With transition-state theory on rev-vdW-DF2//r2SCAN+rVV10, we obtain for the reaction O-H* + Ta(NtBu)(NMe2)3 → O-Ta(NHtBu)(NMe2)3* (Ta(NtBu)(NMe2)3 = (tert-butylimido)tris(dimethylamido)tantalum) at a full inhibitor layer of (dimethylamino)trimethylsilane (bound by SiMe3(NMe2) + H* → SiC3H9* + C2H7N; 2.8 per nm²) on amorphous SiO2 film surface with an areal OH density of 4.1/nm² (A = 1.45 nm², P = 10 Pa) (remark: not checked against measurements; one patch of a glass that a learned potential made; the product can fall back, so it assumes a further step that takes 1 s; the slab has a lower form; with estimated vibrations) a common logarithm of the net per-site reaction rate in s⁻¹ at 150 °C, competition from other reactions ignored of -36.5, a common logarithm of the net per-site reaction rate in s⁻¹ at 250 °C, competition from other reactions ignored of -32.8 and a common logarithm of the net per-site reaction rate in s⁻¹ at 350 °C, competition from other reactions ignored of -30.3.
Calculations on the reaction [C4H12O3Si]* + Ru(tmm)(CO)3 → [C4H12O3Si]Ru(tmm)(CO)2* + CO (Ru(tmm)(CO)3 = tricarbonyl(trimethylenemethane)ruthenium) at a full inhibitor layer of butyltrihydroxysilane (bound by Si(nBu)(OH)3 → SiC4H11O3* + ½ H2; 5.1 per nm²) on bare Ru(0001) slab (A = 1.57 nm², P = 10 Pa) with transition-state theory on optB88-vdW//r2SCAN+rVV10 (remark: not checked against measurements; from a constrained structure, not a true saddle; the final products' energy is unknown; with estimated vibrations) yield a common logarithm of the net per-site reaction rate in s⁻¹ at 150 °C, competition from other reactions ignored of -51.7, a common logarithm of the net per-site reaction rate in s⁻¹ at 250 °C, competition from other reactions ignored of -42.0 and a common logarithm of the net per-site reaction rate in s⁻¹ at 350 °C, competition from other reactions ignored of -35.5.
With transition-state theory on HSE06-D3(BJ)//r2SCAN+rVV10, we obtain for the reaction [C6H5FN]* + HfCl4 → Cl* + [C6H5FN]HfCl3 at a full inhibitor layer of FC6H4NH2 (bound by FC6H4NH2 + OH* → C6H5NF* + H2O; 3.3 per nm²) on amorphous HfO2 film surface with an areal OH density of 6.7/nm² (A = 1.19 nm², P = 10 Pa) (remark: not checked against measurements; from a constrained structure, not a true saddle; in the adsorbed product the ligand only bridges to the surface; one patch of a glass that a learned potential made; the constraint may raise the top; with estimated vibrations) a common logarithm of the net per-site reaction rate in s⁻¹ at 150 °C, competition from other reactions ignored of 0.1, a common logarithm of the net per-site reaction rate in s⁻¹ at 250 °C, competition from other reactions ignored of -0.1 and a common logarithm of the net per-site reaction rate in s⁻¹ at 350 °C, competition from other reactions ignored of -0.3.
With transition-state theory on r2SCAN+rVV10, we obtain for the reaction [CH3O]* + Ru(PhEt)(Et-chd) → [CH3O]Ru(PhEt)* + Et-chd (Ru(PhEt)(Et-chd) = (1-ethyl-1,4-cyclohexadiene)(ethylbenzene)ruthenium) at a full inhibitor layer of trimethoxy(propyl)silane (bound by Si(nPr)(OMe)3 → SiC5H13O2* + CH3O*; 1.7 per nm²), less one molecule per cell, on TiN(100) (clean surface) (A = 1.78 nm², P = 10 Pa) (remark: not checked against measurements; a spectator ligand has slipped on or left its metal; from a constrained structure, not a true saddle; the separated products may be too high; with estimated vibrations) a common logarithm of the net per-site reaction rate in s⁻¹ at 350 °C, competition from other reactions ignored of -16.0.